Calculated properties

Q: What does r2SCAN+rVV10 give for HfCl4 adsorbed on a full inhibitor layer of HCOOH (bound by HCOOH → CHO2* + ½ H2; 7.4 per nm²) on bare W(110) surface (surface cell area 1.48 nm²)?
A: The shortest distance from the molecule's Hf to an inhibitor's O is 2.13 Å, the height of the precursor's Hf above the undisturbed layer's top heavy atom is 2.1 Å and the net Bader charge of the adsorbed molecule is -0.11 e.